MnCuN (110) surface (P4/mmm, No. 123) / DFT-r2SCAN / surface energy 0.99 J/m2